DFT results

Ag7MnAs4 (P-42m) by MACE-MPA-0 (machine-learned potential) -> frequency of the lowest Γ-point optical mode (negative values denote imaginary frequencies) -50.43 cm⁻¹
PbCaTi2O6 (I-42m) by LDA -> frequency of the lowest Γ-point optical mode (negative values denote imaginary frequencies) -87.87 cm⁻¹, average electronic part of the relative permittivity 7.516, direction-averaged n(0) 2.741